DFT results

Q: What does r2SCAN meta-GGA give for UO2Cl2 in I4/mmm?
A: The total magnetic moment per atom is 0.00 μB/atom.

Q: What does DFT (PBE) give for hexagonal Na3Sb?
A: The total magnetic moment per atom is 0.00 μB/atom.